When a surface Co atom (bonded to 7 Si, and to I and Ti of the adsorbate; 0.4 Å below the adsorbate-free surface's top heavy atom; one of 2 alike) beside reacted TiI4 (split into I3Ti (on Co and Si) and I (on Co and Si)) on clean Si-Co-Si trilayer-terminated CoSi2(111) (adsorbate coverage of 0.91 per nm²) is calculated with r2SCAN+rVV10 (remark: other products may be lower), the shortest Co–Si bond is 2.26 angstrom, the longest Co–Si bond is 2.49 angstrom, the length of the Co-I bond to the adsorbed species is 2.66 angstrom and the length of the Co-Ti bond to the adsorbed species is 2.83 angstrom.